Simulation summary

[DFT (PBE)] Pb2BiNbO6 in P4/mmm: lowest optical phonon frequency at Γ (imaginary shown as negative) = -242.4 1/cm
[DFT (PBE)] wurtzite gallium antimonide: lowest optical phonon frequency at Γ (imaginary shown as negative) = 38.80 1/cm
[SevenNet-0 (machine-learned potential)] Mg3CdZn2Te6 in Pm: lowest optical phonon frequency at Γ (imaginary shown as negative) = 31.98 1/cm
[CHGNet 0.3.0 (machine-learned potential)] MgZn2O3 in P3m1, -1% biaxial strain in the (0001) plane: lowest optical phonon frequency at Γ (imaginary shown as negative) = 48.32 1/cm